Computed values

With r2SCAN+rVV10, we obtain for Nb3 cluster adsorbed on clean GaN(10-10) (lowest flat-lying form) (remark: the flat form isn't level) a shortest Nb-Nb distance within the cluster of 2.35 Å, a shortest distance to a surface N atom of 2.01 Å, a net Bader charge on the cluster of 2.06 e, a net Hirshfeld spin moment on the cluster of 1.2 μB and an adhesion energy against the free cluster frozen in this shape (positive if bound) of 10.47 eV.
Calculations on a 3-atom niobium cluster adsorbed on the α-cristobalite SiO<sub>2</sub>(101) surface bearing 2.4 trimethylsiloxy and 2.4 OH groups per nm² (lowest heaped or upright form) with r2SCAN+rVV10 (remark: may include a change of the surface itself; an atom lies within the surface; the heaped form may be barely stable, or a saddle) yield a shortest Nb-Nb distance within the cluster of 2.27 Å, a shortest distance to a surface O atom of 2.31 Å, a net Bader charge on the cluster of 0.53 e, a net Hirshfeld spin moment on the cluster of 0.9 μB and an adhesion energy against the free cluster frozen in this shape (positive if bound) of 1.93 eV.